Computed values

| Crystal | Symmetry | Method | Lowest zone-center optical phonon frequency (negative if imaginary) [cm-1] |
|---|---|---|---|
| ZrTaNb4N6 | P3m1 | MACE-MPA-0 (machine-learned potential) | 65.38 |
| CsScSeTe | Pmm2 | SevenNet-l3i5 (machine-learned potential) | 32.47 |